amorphous HfO$_2$ film surface with an areal OH density of 6.7/nm², reaction O-H* + HfCp(OMe)3 → O-Hf(C5H5)(OMe)2* + MeOH (HfCp(OMe)3 = (cyclopentadienyl)trimethoxohafnium) at a full inhibitor layer of butanethiol (bound by BuSH + OH* → C4H9S* + H2O; 3.3 per nm²), less one molecule per cell,, 1.19 nm² slab cell, gas phase at 10 Pa by transition-state theory on optB88-vdW//r2SCAN+rVV10 (remark: not checked against measurements; one patch of a glass that a learned potential made; with estimated vibrations) → log10 of the site-normalised net rate (s⁻¹) at 150 °C, parallel reactions not considered 4.1, log10 of the site-normalised net rate (s⁻¹) at 250 °C, parallel reactions not considered 4.0, log10 of the site-normalised net rate (s⁻¹) at 350 °C, parallel reactions not considered 3.1
TiN (100), bare, reaction [C8H17O3P]H* + Ru(EtCp)2 → [C8H17O3P]Ru(EtCp)* + EtCpH (Ru(EtCp)2 = bis(ethylcyclopentadienyl)ruthenium) at a full inhibitor layer of octylphosphonic acid (bound by OctPO3H2 → PC8H18O3* + ½ H2; 5.0 per nm²), 1.78 nm² slab cell, gas phase at 10 Pa by transition-state theory on r2SCAN+rVV10 (remark: not checked against measurements; from a constrained structure, not a true saddle; its electronic state is in doubt; the final products' energy is unknown; with estimated vibrations) → log10 of the site-normalised net rate (s⁻¹) at 150 °C, parallel reactions not considered -91.3, log10 of the site-normalised net rate (s⁻¹) at 250 °C, parallel reactions not considered -74.0, log10 of the site-normalised net rate (s⁻¹) at 350 °C, parallel reactions not considered -62.3
amorphous SiO2 with 4.1 OH per nm², reaction O-H* + Mo(MeCp)(CO)2(NO) → O-Mo(CO)2(NO)* + MeCpH (Mo(MeCp)(CO)2(NO) = dicarbonyl(methylcyclopentadienyl)(nitrosyl)molybdenum) at a full inhibitor layer of (dimethylamino)trimethylsilane (bound by SiMe3(NMe2) + H* → SiC3H9* + C2H7N; 2.8 per nm²), less one molecule per cell,, 1.45 nm² cell, gas at 10 Pa by transition-state theory on ωB97M-V//r2SCAN+rVV10 (remark: not checked against measurements; from a constrained structure, not a true saddle; includes a rearrangement of the surface; one patch of a glass that a learned potential made; the slab has a lower form; with estimated vibrations) → log10 of the site-normalised net rate (s⁻¹) at 150 °C, parallel reactions not considered -7.8, log10 of the site-normalised net rate (s⁻¹) at 250 °C, parallel reactions not considered -6.5, log10 of the site-normalised net rate (s⁻¹) at 350 °C, parallel reactions not considered -5.7
clean W(110), reaction C8H18O3P* + H2 → OctPO3H2 + H* at a full inhibitor layer of octylphosphonic acid (bound by OctPO3H2 → PC8H18O3* + ½ H2; 5.4 per nm²), 1.48 nm² slab cell, gas phase at 10 Pa by transition-state theory on rev-vdW-DF2//r2SCAN+rVV10 (remark: r2SCAN+rVV10 missed its lab check on layers' densities and losses; the loss may only thin the layer) → log10 of the site-normalised net rate (s⁻¹) at 150 °C, parallel reactions not considered -17.6, log10 of the site-normalised net rate (s⁻¹) at 250 °C, parallel reactions not considered -11.6, log10 of the site-normalised net rate (s⁻¹) at 350 °C, parallel reactions not considered -7.6, log10 of the site-normalised net rate (s⁻¹) at 450 °C, parallel reactions not considered -4.9